Simulation summary

| Crystal | Case | Method | Result |
|---|---|---|---|
| wurtzite-structure AlN with 8.33% of its cation sites occupied by La | (0001) film at +1% biaxial strain, one quasi-random Al44La4N48 cell | r2SCAN+rVV10 | effective number of nearest neighbors of Al 4.0; mean bond length of aluminum atoms 1.913 Å; effective number of nearest neighbors of La 4.1; mean bond length of lanthanum atoms 2.327 Å; effective number of nearest neighbors of N 3.7; mean bond length of nitrogen atoms 1.917 Å |
| HfO2:(Al,V) in the polar Pca2₁ phase, on 3.12% and 3.12% of cation sites respectively | stress-free, one quasi-random Hf30AlVO64 cell | r2SCAN+rVV10 | effective number of nearest neighbors of Al 5.2; mean bond length of aluminum atoms 1.949 Å; effective number of nearest neighbors of Hf 6.6; mean bond length of hafnium atoms 2.123 Å; effective number of nearest neighbors of V 4.9; mean bond length of vanadium atoms 1.851 Å |
| oxygen-deficient monoclinic ZrO2 (P21/c) with Al at a cation fraction of 6.25%, compensating vacancies at 1.56% of the oxygen positions and plane-by-plane dopant filling of contiguous cation planes normal to the polar cell's b axis | stress-free, Zr30Al2O63 cell | r2SCAN+rVV10 | effective number of nearest neighbors of Al 4.6; mean bond length of aluminum atoms 1.886 Å; effective number of nearest neighbors of Zr 6.5; mean bond length of zirconium atoms 2.132 Å; effective number of nearest neighbors of O 3.3; mean bond length of oxygen atoms 2.115 Å |
| wurtzite AlN alloyed with Ti at 8.33% of the metal sites and C at 8.33% of the non-metal sites | stress-free, one quasi-random Al44Ti4C4N44 cell | r2SCAN+rVV10 | effective number of nearest neighbors of Al 4.0; mean bond length of aluminum atoms 1.900 Å; effective number of nearest neighbors of Ti 4.0; mean bond length of titanium atoms 1.948 Å; effective number of nearest neighbors of N 4.0; mean bond length of nitrogen atoms 1.900 Å |
| sphalerite-structure Al0.83Sc0.17N:La (8.33 at.% of cations) | stress-free, one quasi-random Al36Sc8La4N48 cell | r2SCAN+rVV10 | effective number of nearest neighbors of Al 4.0; mean bond length of aluminum atoms 1.913 Å; effective number of nearest neighbors of Sc 4.0; mean bond length of scandium atoms 2.076 Å; effective number of nearest neighbors of La 4.0; mean bond length of lanthanum atoms 2.320 Å |
| wurtzite-structure AlN with 33.3% of its cation sites occupied by Y | (0001) film at +1% biaxial strain, one quasi-random Al32Y16N48 cell | r2SCAN+rVV10 | effective number of nearest neighbors of Al 3.9; mean bond length of aluminum atoms 1.929 Å; effective number of nearest neighbors of Y 4.1; mean bond length of yttrium atoms 2.239 Å; effective number of nearest neighbors of N 3.4; mean bond length of nitrogen atoms 1.976 Å |
| layered hexagonal (held flat) AlN with La on 25% of the cation sites | stress-free, one quasi-random Al36La12N48 cell | r2SCAN+rVV10 | effective number of nearest neighbors of Al 3.9; mean bond length of aluminum atoms 1.936 Å; effective number of nearest neighbors of La 4.1; mean bond length of lanthanum atoms 2.368 Å; effective number of nearest neighbors of N 3.2; mean bond length of nitrogen atoms 1.947 Å |
| zincblende AlN with 8.33% of the cations replaced by Ca and 8.33% of the anions by O | stress-free, one quasi-random Al44Ca4N44O4 cell | r2SCAN+rVV10 | effective number of nearest neighbors of Al 4.0; mean bond length of aluminum atoms 1.892 Å; effective number of nearest neighbors of Ca 4.0; mean bond length of calcium atoms 2.220 Å; effective number of nearest neighbors of N 3.8; mean bond length of nitrogen atoms 1.897 Å |
| sphalerite-structure AlN:In (50 at.% of cations) | stress-free, one quasi-random Al24In24N48 cell | r2SCAN+rVV10 | effective number of nearest neighbors of Al 4.0; mean bond length of aluminum atoms 1.913 Å; effective number of nearest neighbors of In 4.0; mean bond length of indium atoms 2.140 Å; effective number of nearest neighbors of N 3.6; mean bond length of nitrogen atoms 1.990 Å |
| wurtzite Al0.67Sc0.33N with Ga on 8.33% of the cation sites | (0001) film at -3% biaxial strain, one quasi-random Al28Sc16Ga4N48 cell | r2SCAN+rVV10 | effective number of nearest neighbors of Al 4.0; mean bond length of aluminum atoms 1.886 Å; effective number of nearest neighbors of Sc 4.0; mean bond length of scandium atoms 2.050 Å; effective number of nearest neighbors of Ga 4.0; mean bond length of gallium atoms 1.938 Å |
| Ga-La co-doped wurtzite AlN with 4.17% Ga and 4.17% La on the cation sites | stress-free, one quasi-random Al44Ga2La2N48 cell | r2SCAN+rVV10 | effective number of nearest neighbors of Al 4.0; mean bond length of aluminum atoms 1.897 Å; effective number of nearest neighbors of Ga 4.0; mean bond length of gallium atoms 1.951 Å; effective number of nearest neighbors of La 4.0; mean bond length of lanthanum atoms 2.292 Å |
| h-AlN (layers fixed flat) with 8.33% In on the cation sublattice in fully substituted c-axis columns | stress-free, Al44In4N48 cell | r2SCAN+rVV10 | effective number of nearest neighbors of Al 4.5; mean bond length of aluminum atoms 1.950 Å; effective number of nearest neighbors of In 5.0; mean bond length of indium atoms 2.123 Å; effective number of nearest neighbors of N 4.5; mean bond length of nitrogen atoms 1.960 Å |